DFT results

Within DFT-PBEsol, the (0 1 0) facet of Co4PdNi3 [C2/m] (d_slab = 3.8 Å) is found to have a DOS near EF (about ±0.2 eV) of 1.413 states/eV per atom and a maximum site-projected spin moment of 1.941 Bohr magnetons.
Within DFT (LDA), a (100) film of IrCuZnGa (about 10 Å thick) is found to have a DOS near EF (about ±0.2 eV) of 0.341 states/eV per atom.
Within HISS, Sc2ZrGa2 [P4/mbm] is found to have a DOS near EF (about ±0.2 eV) of 0.897 states/eV per atom.
A (010) thin film of TiTaO4 (about 11 Å thick, orientation given in the ordered crystal's axes, with sulfur in place of the outermost oxygen) was studied in DFT-r2SCAN, where its DOS near EF (about ±0.2 eV) equals 0.141 states/eV per atom, its spin polarization near the Fermi level equals 98.83 % and its maximum site-projected spin moment equals 0.786 Bohr magnetons.
Within DFT (LDA), the (10-10) facet of BaNi2Ge [P6_3/mmc] (d_slab = 7.1 Å) (remark: doubtful) is found to have a DOS near EF (about ±0.2 eV) of 0.724 states/eV per atom.
The (0 1 0) facet of Fe2Co2Al7 [C2/m] (d_slab = 3.7 Å) was studied in DFT-PBEsol, where its DOS near EF (about ±0.2 eV) equals 0.924 states/eV per atom, its spin polarization near the Fermi level equals -16.38 % and its maximum site-projected spin moment equals 1.413 Bohr magnetons.
Within DFT-PBEsol, Co2ZnSi [P4/mmm] is found to have a DOS near EF (about ±0.2 eV) of 0.517 states/eV per atom, a mean Fermi velocity ⟨vF⟩ of 3.247 10⁵ m/s, a G_Hill of 92.24 GPa, an E_VRH of 240.8 GPa, a C11 of 339.3 GPa and a C12 of 131.0 GPa.
Within DFT-r2SCAN, the (1 0 1) facet of Ta4GeSi [P4/mcc] (d_slab = 5.9 Å) is found to have a DOS near EF (about ±0.2 eV) of 0.827 states/eV per atom.
Within MVS, Ag3Al5 [P4/mmm] is found to have a DOS near EF (about ±0.2 eV) of 0.337 states/eV per atom.
Hf3Ir2RhAl3 [P-62m] was studied in DFT (LDA), where its DOS near EF (about ±0.2 eV) equals 0.490 states/eV per atom.
Mg2Rh [Cmcm] was studied in DFT-HSE06, where its DOS near EF (about ±0.2 eV) equals 0.231 states/eV per atom.
The (10-11) facet of hexagonal tantalum diboride (d_slab = 4.1 Å) was studied in v2-sregTM, where its DOS near EF (about ±0.2 eV) equals 0.244 states/eV per atom.
Cd2SSe [Pmmn] was studied in DFT-PBEsol, where its DOS near EF (about ±0.2 eV) equals 0.213 states/eV per atom.
The (101) surface of MoIr3Al2 [P4/mmm] (13.8 Å film) was studied in r2SCAN+SOC, where its DOS near EF (about ±0.2 eV) equals 0.355 states/eV per atom.
The (1 1 0) facet of inverse Heusler Fe2CoAl (d_slab = 9.9 Å) was studied in DFT-PBEsol, where its DOS near EF (about ±0.2 eV) equals 0.911 states/eV per atom, its spin polarization near the Fermi level equals -42.36 % and its maximum site-projected spin moment equals 2.564 Bohr magnetons.
A (11-20) thin film of AuSnAs (about 8 Å thick, orientation given in the ordered crystal's axes, with silver in place of the outermost gold) was studied in DFT-PBEsol, where its DOS near EF (about ±0.2 eV) equals 0.454 states/eV per atom.
Within WC, the (1 1 0) facet of Co4Pt5Zn [P4/mmm] (d_slab = 7.6 Å) is found to have a DOS near EF (about ±0.2 eV) of 1.353 states/eV per atom, a spin polarization near the Fermi level of -66.38 % and a maximum site-projected spin moment of 2.062 Bohr magnetons.
The (1 0 0) facet of Ti3Ge2 [P4/mbm] (d_slab = 13.5 Å) was studied in MS0, where its DOS near EF (about ±0.2 eV) equals 0.947 states/eV per atom.
The (001) surface of MgCu4P2 [P42/mnm] (7.4 Å film) was studied in DFT-PBEsol, where its DOS near EF (about ±0.2 eV) equals 0.360 states/eV per atom.
Ni2GaGe2 [Pmmn] was studied in DFT-HSE06, where its DOS near EF (about ±0.2 eV) equals 0.226 states/eV per atom.
A (100) film of VGeSb (about 7 Å thick (on the ordered crystal's own axes), with Ta for the outermost V) was studied in DFT-r2SCAN, where its DOS near EF (about ±0.2 eV) equals 0.764 states/eV per atom.
Within DFT-PBEsol, the (11-20) facet of VPdS2 [P-6m2] (d_slab = 4.6 Å) is found to have a DOS near EF (about ±0.2 eV) of 0.764 states/eV per atom.
The (0 1 0) facet of Ti2Pt3 [Cmcm] (d_slab = 9.5 Å) was studied in DFT-r2SCAN, where its DOS near EF (about ±0.2 eV) equals 0.717 states/eV per atom.
Within DFT-PBEsol, the (1 1 0) facet of Rh2CuAl [Fm-3m] (d_slab = 8.3 Å) is found to have a DOS near EF (about ±0.2 eV) of 0.953 states/eV per atom.
Within r2SCAN+rVV10, the (1 1 0) facet of CoNi2 [C2/c] (d_slab = 10.6 Å) is found to have a DOS near EF (about ±0.2 eV) of 0.972 states/eV per atom, a spin polarization near the Fermi level of -71.52 % and a maximum site-projected spin moment of 2.050 Bohr magnetons.
Within DFT-PBEsol, RhSn [P6_3/mmc] is found to have a DOS near EF (about ±0.2 eV) of 0.378 states/eV per atom and a mean Fermi velocity ⟨vF⟩ of 7.910 10⁵ m/s.
Within DFT (LDA), the (0001) facet of Ta4Nb3 [R-3m] (d_slab = 19.8 Å) is found to have a DOS near EF (about ±0.2 eV) of 1.314 states/eV per atom.
Ag3SeF2 [Immm] was studied in DFT-PBEsol, where its DOS near EF (about ±0.2 eV) equals 0.238 states/eV per atom, its G_Hill equals 6.07 GPa, its E_VRH equals 17.68 GPa, its ν (Hill average) equals 0.457, its polycrystalline longitudinal sound velocity equals 3.199 km s⁻¹ and its isotropic aggregate VS equals 0.902 km s⁻¹.
Within r2SCAN+rVV10, the (100) surface of Mn2Zn5 [C2/c] (11.7 Å film) (remark: not the ground state) is found to have a DOS near EF (about ±0.2 eV) of 0.449 states/eV per atom, a spin polarization near the Fermi level of -42.26 % and a maximum site-projected spin moment of 3.921 Bohr magnetons.
Y3Ag2Al [P-3m1] was studied in rev-vdW-DF2, where its DOS near EF (about ±0.2 eV) equals 0.812 states/eV per atom.
The (1 1 0) facet of Heusler MnCu2In (d_slab = 8.6 Å) was studied in DFT-r2SCAN, where its DOS near EF (about ±0.2 eV) equals 0.446 states/eV per atom and its maximum site-projected spin moment equals 4.351 Bohr magnetons.
Within HSE12s, the (1 0 0) facet of MnPdP [P4/nmm] (d_slab = 9.1 Å) is found to have a DOS near EF (about ±0.2 eV) of 0.334 states/eV per atom, a spin polarization near the Fermi level of 38.23 % and a maximum site-projected spin moment of 4.268 Bohr magnetons.